r2SCAN run on Au6Zn5Sn (P2/m, No. 10) finished: total DOS at the Fermi energy calculated with SOC = 0.25 per eV per atom
r2SCAN run on Th3Au2Si4 (C2/m, No. 12) finished: total DOS at the Fermi energy calculated with SOC = 0.27 per eV per atom
r2SCAN run on CaAu4Zn6 (P-6m2, No. 187) finished: total DOS at the Fermi energy calculated with SOC = 0.33 per eV per atom
r2SCAN run on Sc8GeTe3 (Pm, No. 6) finished: total DOS at the Fermi energy calculated with SOC = 0.56 per eV per atom
r2SCAN run on YbPt (Pnma) finished: total DOS at the Fermi energy calculated with SOC = 2.62 per eV per atom
r2SCAN run on SrNi3Au2 (P6/mmm) finished: total DOS at the Fermi energy calculated with SOC = 0.71 per eV per atom
r2SCAN run on Li7Sn2 (Cmmm, No. 65) finished: total DOS at the Fermi energy calculated with SOC = 0.14 per eV per atom
r2SCAN run on YHfNi2P2 (P63/mmc, No. 194) finished: total DOS at the Fermi energy calculated with SOC = 0.40 per eV per atom, E_coh with spin-orbit coupling = 5.57 eV/atom